First-principles data

With HSE, we obtain for the (11-1) surface of MnSe2O5 (C2/c) (ending in O over Se, from the bulk band edges) an ionization energy of 6.05 eV.